{"formula": "Y₂TeSe", "sg": "R3m, #160", "xc": "r2SCAN meta-GGA", "bulk modulus [GPa]": 74}
{"formula": "Sc₂₄In₇SbS₄₈", "sg": "R3, #146", "xc": "HSE06 hybrid DFT", "bandgap calculated with the HSE06 hybrid functional [eV]": 1.83}
{"formula": "MgHf5N6", "sg": "C2/m", "xc": "RPBE", "hydrogen adsorption energy calculated with the RPBE functional [eV]": -0.44}
{"formula": "BaLaCuTe₃ (barium lanthanum copper telluride)", "sg": "Pnma, #62", "xc": "r2SCAN meta-GGA", "bulk modulus [GPa]": 34}